Calculated properties

At the r2SCAN+rVV10 level, melt-quenched amorphous Hf0.59Al0.41O0.86N0.623 (remark: a learned potential made the glass) shows a density ρ of 7.57 g/cc.